formula, case, method, remark, quadrupole coupling C_Q of ¹⁷O [MHz], field-gradient asymmetry η
a-In-Zn-O (cation ratio In:Zn = 5:1), "O atom (bonded to 3 In; to 4 In without the defect; 2.94 Å from the defect) at an O vacancy (charge +2; the missing O was bonded to 2 In and 1 Zn; nearest metals Zn at 2.3 Å, In at 2.5 Å, In at 2.9 Å, Zn at 3.2 Å and In at 3.2 Å)", DFT-r2SCAN, such values missed their lab check; a learned potential made the glass, 4.32, 0.54